{"formula": "gas-phase ion-pair formation e⁻ + Si(nPr)F2 → Si(nPr)F⁺ + F⁻ + e⁻", "xc": "ωB97M-V//ωB97X-D3(BJ)", "remark": "not checked against measurements", "thermochemical threshold energy at 0 K [eV]": 9.99}
{"formula": "the gas-phase dissociative ionization e⁻ + Mn(CO)2 → Mn(CO) + CO⁺ + 2 e⁻", "xc": "PBE0-D3(BJ)//ωB97X-D3(BJ)", "remark": "not checked against measurements; a ligand is only loosely held, with no true bond", "thermochemical threshold energy at 0 K [eV]": 15.06}
{"formula": "gas-phase dissociative electron attachment e⁻ + MoCpH → MoCp + H⁻", "xc": "r2SCAN-D4//ωB97X-D3(BJ)", "remark": "not checked against measurements; a ground state's spin is unsure", "thermochemical threshold energy at 0 K [eV]": 2.30}
{"formula": "gas-phase DI channel e⁻ + SiHFClI → 2e⁻ + SiHFI⁺ + Cl", "xc": "r2SCAN-D4//ωB97X-D3(BJ)", "remark": "not checked against measurements", "thermochemical threshold energy at 0 K [eV]": 12.49}
{"formula": "gas-phase dissociative ionization e⁻ + GaH2(NEtMe) → GaH2⁺ + NEtMe + 2 e⁻", "xc": "ωB97M-V//ωB97X-D3(BJ)", "remark": "not checked against measurements", "thermochemical threshold energy at 0 K [eV]": 10.32}
{"formula": "reaction SeH(NH2)(g) + e⁻ → SeH⁺(g) + NH2(g) + 2e⁻", "xc": "ωB97M-V//ωB97X-D3(BJ)", "remark": "not checked against measurements", "thermochemical threshold energy at 0 K [eV]": 12.10}
{"formula": "the gas-phase dissociative electron attachment e⁻ + In(OiPr)2 → In(OiPr) + OiPr⁻", "xc": "ωB97M-V//ωB97X-D3(BJ)", "remark": "not checked against measurements", "thermochemical threshold energy at 0 K [eV]": -0.50}
{"formula": "gas-phase dissociative electron attachment e⁻ + Ti(MeCp)Br3 → Ti(MeCp)Br2 + Br⁻", "xc": "B2GP-PLYP-D3(BJ)//ωB97X-D3(BJ)", "remark": "not checked against measurements", "thermochemical threshold energy at 0 K [eV]": 0.13}
{"formula": "ionizing collision of an electron with a free TiClBr molecule producing TiBr + Cl⁺ + 2e", "xc": "CCSD(T)//ωB97X-D3(BJ)", "remark": "not checked against measurements", "thermochemical threshold energy at 0 K [eV]": 18.05}
{"formula": "ion-pair production in the gas phase (e + SiH3I → SiH2I⁺ + H⁻ + e)", "xc": "r2SCAN-D4//ωB97X-D3(BJ)", "remark": "not checked against measurements", "thermochemical threshold energy at 0 K [eV]": 10.72}
{"formula": "gas-phase dissociative ionization e⁻ + GaMe(OAc) → GaMe + OAc⁺ (rearranged) + 2 e⁻", "xc": "r2SCAN-D4//ωB97X-D3(BJ)", "remark": "not checked against measurements", "thermochemical threshold energy at 0 K [eV]": 11.04}
{"formula": "gas-phase EI fragmentation Pd(OAc) + e⁻ → [OAc]⁺ (rearrangement ion) + Pd + 2e⁻", "xc": "ωB97M-V//ωB97X-D3(BJ)", "remark": "not checked against measurements", "thermochemical threshold energy at 0 K [eV]": 10.41}
{"formula": "gas-phase dissociative electron attachment e⁻ + InCl2(NHtBu) → InCl(NHtBu)⁻ + Cl", "xc": "ωB97M-V//ωB97X-D3(BJ)", "remark": "not checked against measurements", "thermochemical threshold energy at 0 K [eV]": 1.28}
{"formula": "gas-phase dissociative ionization e⁻ + phenol → Ph + OH⁺ + 2 e⁻", "xc": "PBE0-D3(BJ)//ωB97X-D3(BJ)", "thermochemical threshold energy at 0 K [eV]": 17.63}
{"formula": "gas-phase DI channel e⁻ + Si2H4 → 2e⁻ + Si2H3⁺ + H", "case": "parent molecule: disilene", "xc": "r2SCAN-D4//ωB97X-D3(BJ)", "remark": "not checked against measurements", "thermochemical threshold energy at 0 K [eV]": 11.00}
{"formula": "ion-pair production in the gas phase (e + RhCl(CO) → Rh(CO)⁺ + Cl⁻ + e)", "xc": "CCSD(T)//ωB97X-D3(BJ)", "remark": "not checked against measurements; a ground state's spin is unsure", "thermochemical threshold energy at 0 K [eV]": 7.62}
{"formula": "reaction RhCl(NH2)(g) + e⁻ → RhCl⁺(g) + NH2(g) + 2e⁻", "xc": "B2GP-PLYP-D3(BJ)//ωB97X-D3(BJ)", "remark": "not checked against measurements; a ground state's spin is unsure", "thermochemical threshold energy at 0 K [eV]": 11.49}
{"formula": "dissociative electron attachment to gas-phase GaCl(NH2) producing GaCl⁻ and NH2", "xc": "B2GP-PLYP-D3(BJ)//ωB97X-D3(BJ)", "remark": "not checked against measurements", "thermochemical threshold energy at 0 K [eV]": 1.21}
{"formula": "gas-phase dissociative ionization e⁻ + W(NtBu)(NMe2) → W(NtBu) + NMe2⁺ + 2 e⁻", "xc": "r2SCAN-D4//ωB97X-D3(BJ)", "remark": "not checked against measurements; a ground state's spin is unsure; the ion is taken intact, though it has a lower isomer", "thermochemical threshold energy at 0 K [eV]": 12.27}
{"formula": "dissociative attachment process e + AlBr2I → I + AlBr2⁻ in the gas phase", "xc": "ωB97M-V//ωB97X-D3(BJ)", "remark": "not checked against measurements", "thermochemical threshold energy at 0 K [eV]": 0.78}
{"formula": "the gas-phase dissociative ionization e⁻ + SiF(NCO) → Si(NCO)⁺ + F + 2 e⁻", "xc": "PBE0-D3(BJ)//ωB97X-D3(BJ)", "remark": "not checked against measurements", "thermochemical threshold energy at 0 K [eV]": 13.17}
{"formula": "ion-pair production in the gas phase (e + GaOI → GaO⁺ + I⁻ + e)", "xc": "B2GP-PLYP-D3(BJ)//ωB97X-D3(BJ)", "remark": "not checked against measurements", "thermochemical threshold energy at 0 K [eV]": 9.75}
{"formula": "gas-phase ion-pair formation e⁻ + AsH2(vinyl) → AsH2⁻ + C2H3⁺ + e⁻", "xc": "CCSD(T)//ωB97X-D3(BJ)", "remark": "not checked against measurements", "thermochemical threshold energy at 0 K [eV]": 10.41}
{"formula": "gas-phase ion-pair formation e⁻ + Se(SiMe3)2 → Se(SiMe3)⁻ + SiMe3⁺ + e⁻", "xc": "PBE0-D3(BJ)//ωB97X-D3(BJ)", "remark": "not checked against measurements", "thermochemical threshold energy at 0 K [eV]": 7.37}
{"formula": "gas-phase dissociative ionization e⁻ + SiI(NMe2)3 → SiI(NMe2)2 + NMe2⁺ + 2 e⁻", "xc": "ωB97M-V//ωB97X-D3(BJ)", "remark": "not checked against measurements; a ground state's spin is unsure; the ion is taken intact, though it has a lower isomer", "thermochemical threshold energy at 0 K [eV]": 12.99}
{"formula": "gas-phase DI channel e⁻ + CH2FCH2F → 2e⁻ + CH2FCHF⁺ + H", "case": "parent molecule: 1,2-difluoroethane", "xc": "B2GP-PLYP-D3(BJ)//ωB97X-D3(BJ)", "remark": "this method's mean absolute error is over its lab check's limit", "thermochemical threshold energy at 0 K [eV]": 12.63}
{"formula": "gas-phase dissociative electron attachment e⁻ + InMe(O2CH) → InMe⁻ + O2CH", "xc": "ωB97M-V//ωB97X-D3(BJ)", "remark": "not checked against measurements", "thermochemical threshold energy at 0 K [eV]": 2.93}
{"formula": "the gas-phase dissociative ionization e⁻ + BF2(NH3) → BF(NH3)⁺ + F + 2 e⁻", "xc": "PBE0-D3(BJ)//ωB97X-D3(BJ)", "remark": "not checked against measurements", "thermochemical threshold energy at 0 K [eV]": 12.62}
{"formula": "dissociative electron capture by gaseous TeF2 to give TeF + F⁻", "xc": "PBE0-D3(BJ)//ωB97X-D3(BJ)", "remark": "not checked against measurements", "thermochemical threshold energy at 0 K [eV]": 0.32}
{"formula": "gas-phase dissociative electron attachment e⁻ + HCOOMe → O2CH⁻ + CH3", "case": "parent molecule: methyl formate", "xc": "ωB97M-V//ωB97X-D3(BJ)", "remark": "not checked against measurements", "thermochemical threshold energy at 0 K [eV]": 0.37}
{"formula": "dissociative attachment process e + RuS2 → S + RuS⁻ in the gas phase", "xc": "PBE0-D3(BJ)//ωB97X-D3(BJ)", "remark": "not checked against measurements; a ground state's spin is unsure", "thermochemical threshold energy at 0 K [eV]": 2.03}
{"formula": "gas-phase dissociative electron attachment e⁻ + Sn(O)Me2 → Sn(O)Me⁻ + CH3", "xc": "CCSD(T)//ωB97X-D3(BJ)", "remark": "not checked against measurements", "thermochemical threshold energy at 0 K [eV]": 0.03}